Computed values

r2SCAN run on LaZrSi [P4/nmm], hafnium atom occupying a zirconium lattice site, 1 in every 8 substituted finished: density of states within about 0.4 eV of the Fermi level = 1.073 states/eV per atom
PBEsol run on CaNiSi2 [P63/mmc], (11-20) face, t_film = 5.8 Å finished: work function = 3.9 eV